Simulation summary

| Formula | Space group | Theory | Remark | Net moment [μB per atom] |
|---|---|---|---|---|
| triclinic TlSbS2 | P-1 | r²SCAN | - | 0.00 |
| tetragonal MgNi2Be4 | I4/mmm | r²SCAN | - | 0.00 |
| SrCaCu2 | P63mc | r²SCAN | - | 0.00 |
| CaCuTeI | P-3m1 | HSE06+D3 | - | 0.00 |
| trigonal Sc2O2Se | P-3m1 | r²SCAN | - | 0.00 |
| trigonal InNb2NCl2 | P-3m1 | GGA-PBEsol | - | 0.00 |
| trigonal SnNbS4 | P-3m1 | r²SCAN | the magnetic order is undecided | 0.11 |
| rhombohedral Ba3N2H4 | R-3m | r2SCAN+rVV10 | - | 0.00 |
| monoclinic Ac2MgHfO6 | P2_1/c | GGA-PBEsol | - | 0.00 |
| tetragonal HoRh2Si2 | I4/mmm | r²SCAN | 4f moments left out | 0.00 |
| trigonal KBiTi2O6 | P3 | HSE | - | 0.00 |
| orthorhombic Li3MgCd2Sb3 | Imm2 | optB86b-vdW | - | 0.00 |